gaseous AlO2⁻ (singlet, anion of: aluminium dioxide) was studied in ωB97X-D3(BJ), where its Hirshfeld charge on the Al atom equals 0.46 e and its Hirshfeld charge on each O atom equals -0.73 e. Within ωB97X-D3(BJ), gaseous Al(nPr)Cl2⁻ (doublet, anion of: dichloro(propyl)aluminium) is found to have a Hirshfeld charge on the Al atom of 0.10 e, a Hirshfeld charge on the propyl ligand of -0.36 e, a Hirshfeld charge on each Cl atom of -0.37 e, a Hirshfeld spin population on the Al atom of 0.76, a Hirshfeld spin population on the propyl ligand of 0.10 and a Hirshfeld spin population on each Cl atom of 0.07. Within ωB97X-D3(BJ), gaseous AlCl2(NC4H8) (name: dichloro(pyrrolidino)aluminium) is found to have a Hirshfeld charge on the Al atom of 0.55 e, a Hirshfeld charge on each Cl atom of -0.20 e and a Hirshfeld charge on the pyrrolidino ligand of -0.14 e. gaseous AlCl(PH3)⁺ (doublet, cation of: chloro(phosphine)aluminium) was studied in ωB97X-D3(BJ), where its Hirshfeld charge on the Al atom equals 0.59 e, its Hirshfeld charge on the Cl atom equals -0.10 e, its Hirshfeld charge on the phosphine ligand equals 0.52 e, its Hirshfeld spin population on the Al atom equals 0.77, its Hirshfeld spin population on the Cl atom equals 0.09 and its Hirshfeld spin population on the phosphine ligand equals 0.14. gaseous Al(allyl)⁺ (doublet, rearranged, cation of: (allyl)aluminium) was studied in ωB97X-D3(BJ), where its Hirshfeld charge on the Al atom equals 0.67 e and its Hirshfeld spin population on the Al atom equals 0.26. gaseous AlCl2(NiPr2)⁻ (doublet, anion of: dichloro(diisopropylamido)aluminium) was studied in ωB97X-D3(BJ), where its Hirshfeld charge on the Al atom equals 0.15 e, its least positive Hirshfeld charge on one Cl atom equals -0.37 e, its most positive Hirshfeld charge on one Cl atom equals -0.34 e, its Hirshfeld charge on the diisopropylamido ligand equals -0.45 e, its Hirshfeld spin population on the Al atom equals 0.72 and its lowest Hirshfeld spin population on one Cl atom equals 0.07. Within ωB97X-D3(BJ), gaseous Al(SiCl3)Cl2⁺ (doublet, rearranged, cation of: dichloro(trichlorosilyl)aluminium) is found to have a Hirshfeld charge on the Al atom of 0.64 e and a Hirshfeld spin population on the Al atom of 0.01. Within ωB97X-D3(BJ), gaseous Al(dmae) (name: (2-dimethylaminoethoxo)aluminium) is found to have a Hirshfeld charge on the Al atom of 0.08 e and a Hirshfeld charge on the 2-dimethylaminoethoxo ligand of -0.08 e.